Simulation summary

Calculations on ScIn3O6 [No. 148] with PBEsol yield an electron band mass of 0.25 mₑ.

Calculations on AlSc2K3Sb3H3 [No. 146] with r²SCAN yield a V/N of 28 Å³/atom.

Calculations on Sr2ZnBiAs [Cmc21] with HSE06 yield a theoretical band-gap energy of 0.6 eV.

With PBE0, we obtain for orthorhombic diantimony triselenide (remark: doubtful: the k-mesh, or the interpolation on it, may be too coarse) a theoretical direct gap Eg,dir of 1.944 eV. In the lab, Sb2Se3 (Pnma) shows a smallest direct gap of 1.17 eV (orthorhombic, 298 K).

With HSE06, we obtain for BiLaO4 [No. 15] a V/N of 15 Å³/atom.

With PBEsol, we obtain for PdPt [No. 194] (in the unit cell of PtAu) a phonon resistivity ρph perpendicular to c at T = 300 K of 17.11 μΩ-cm, a phonon-limited resistivity along the c axis at 300 K of 42.16 μΩ-cm, a dimensionless electron–phonon coupling λel-ph of 0.593 and an electronic mean free path ℓ at 300 K of 3.060 nm.

With PET-OMat-S (machine-learned potential), we obtain for ZnO2 [Pa-3] an orientation-averaged phonon thermal conductivity at 300 K of 9.021 W/mK and an isotopically pure lattice thermal conductivity κ_pure at 300 K, averaged over x, y and z of 9.164 W/mK.

With r2SCAN+D3(BJ), we obtain for AsCl2Br [No. 1] (remark: without LO-TO splitting) a highest optical phonon frequency at Γ of 361 cm⁻¹.

With LDA, we obtain for TiRhIrIn [F-43m] a density of states within about 0.2 eV of the Fermi energy of 0.932 states/eV per atom and a mean carrier speed at the Fermi energy of 2.564 10⁵ m/s.

Calculations on Fe2Pd2Al [R-3m] with HSE06 (remark: without LO-TO splitting) yield a highest optical phonon frequency at Γ of 294 cm⁻¹.

Calculations on GaIn3 [No. 221] with PET-OMat-S (machine-learned potential) yield a lowest Γ-point phonon frequency excluding acoustic modes (imaginary reported as negative) of 44.22 cm⁻¹.

Calculations on CdGe2O5 [No. 15] with PBEsol yield a low-frequency dielectric constant of 13.